Calculated properties

hydroxylated (-111) surface of monoclinic HfO2 with 2.3 terminal and 2.3 bridging OH groups per nm², Ti atom (bonded to 4 O, and to 2 O of the surface) of intact adsorbed Ti(OiPr)4, surface coverage 0.57 nm⁻² | HSE06 ΔSCF on r2SCAN+rVV10 geometries (remark: its lab check passed, but had no case like this; its calibration, in a metal, may not carry over; less sure for a transition metal in a compound) | Ti 2p3/2 BE (vs. E_vac of the adsorbate-free surface, one-point calibration to experiment): 462.80 eV
alpha-cristobalite SiO2 (101) surface carrying 4.9 × 10¹⁴ single silanols/cm², band of the bend of OH bonded to Si (mixed with the Si-O stretch of OH bonded to Si; motion of the slab's own bonds; the 2nd highest in wavenumber of 3 such; one mode per cell) at the reacting site after the step Ta-O-H* + HfCl4 → Ta-O-HfCl3* + HCl (earlier: TaCl5 binds at O-H and loses Cl as HCl, then H2O replaces the grafted group's Cl with OH, releasing HCl (four times)), simulation cell of 1.6 nm² | PBEsol (remark: not checked against measurements; the product may have lower forms) | surface-normal component of the infrared intensity per cell: 2.8 km/mol